Mg2Ir5B2P [#127] / r2SCAN / magnitude of e²qQ/h at the B site: 0.317 MHz / highest pure quadrupole resonance frequency of boron: 0.177 MHz / electric field gradient Vzz at P: 1.91 ×10²¹ V/m² / P quadrupolar asymmetry parameter ηQ: 0.00